{"compound": "bixbyite In2O3", "space_group": "Ia-3", "system": "interstitial O, charge -1, spin 1/2, about C1 symmetry, nucleus: In with 7 O at 2.15 to 2.33 Å, 2.15 Å from the atom with the most spin", "method": "HSE06", "remark": "this charge is never the stable one", "indium-115 quadrupole coupling constant eQV_zz/h [MHz]": 136, "η_Q": 0.38, "Voronoi spin population of the atom [electrons]": -0.006, "l = 0 projected spin population in the atom's PAW sphere [electrons]": -0.007, "N_p↑ − N_p↓ in the atom's PAW sphere [electrons]": -0.006, "integrated d spin density inside the atomic PAW sphere [electrons]": 0.001}
{"compound": "monoclinic ZnGaInO4", "space_group": "P2/m", "system": "Co incorporated on the Ga sublattice, Ga and Zn ordered in rows, charge +1, spin 3/2, about Cs symmetry, nucleus: In with 6 O at 2.15 to 2.31 Å, 3.68 Å from the atom with the most spin", "method": "r2SCAN on HSE06 geometries", "remark": "the ground state is unsure", "indium-115 quadrupole coupling constant eQV_zz/h [MHz]": 213, "Voronoi spin population of the atom [electrons]": 0.000}